## cubic TiZrBa₂O₆ in Fm3̄m
WC results
remark: doubtful: it includes the strain energy of another functional's geometry
ΔEf: -3.5 eV atom⁻¹

## orthorhombic Fe₄O₃F₅ in Cmcm
PBEsol results
remark: not the ground state
ΔEf: -1.6 eV atom⁻¹